First-principles data

LAK on r²SCAN geometries predicts that an O atom (bonded to 2 Ga and 1 Zn; 2.83 Å from the defect) at interstitial H (charge +1; as a hydroxyl; nearest metals Zn at 2.5 Å, In at 2.5 Å, Ga at 2.7 Å, In at 2.7 Å and In at 2.9 Å) in amorphous phase of In-Ga-Zn-O with 2:1:1 cation stoichiometry (remark: such values missed their lab check; a learned potential made the glass; includes a lasting rearrangement of the glass) has a C_Q (e²qQ/h) of ¹⁷O of -4.91 MHz.
HSE06 on r²SCAN geometries predicts that an O atom (bonded to 3 Ga; 3.01 Å from the defect) at an O vacancy (charge +2; the missing O was bonded to 3 Ga; nearest metals Ga at 1.8 Å, Ga at 2.4 Å, Ga at 2.6 Å, Ga at 2.9 Å and Ga at 3.3 Å) in amorphous gallium zinc oxide with an atomic Ga:Zn ratio of 5:1 (remark: such values missed their lab check; a learned potential made the glass; includes a lasting rearrangement of the glass) has a C_Q (e²qQ/h) of ¹⁷O of 7.09 MHz.
LAK on r²SCAN geometries gives an O atom (bonded to 2 Ga and 1 Zn; 3.94 Å from the defect) at an O vacancy (charge +2; the missing O was bonded to 3 Ga; nearest metals Ga at 2.0 Å, Ga at 2.5 Å, Ga at 3.1 Å, Ga at 3.5 Å and Ga at 3.5 Å) in amorphous Ga-Zn oxide (Ga:Zn = 2:1) (remark: such values missed their lab check; a learned potential made the glass) a C_Q (e²qQ/h) of ¹⁷O of 4.70 MHz.
HSE06 on r²SCAN geometries gives an O atom (bonded to 2 In and 2 Ga; to 2 In and 1 Ga without the defect; 3.13 Å from the defect) at interstitial H (charge +1; as a hydroxyl; nearest metals Zn at 2.3 Å, In at 2.6 Å, Ga at 2.8 Å, Zn at 2.9 Å and Ga at 2.9 Å) in amorphous In-Ga-Zn oxide (In:Ga:Zn = 1:3:2) (remark: such values missed their lab check; a learned potential made the glass; includes a lasting rearrangement of the glass) a C_Q (e²qQ/h) of ¹⁷O of 2.22 MHz.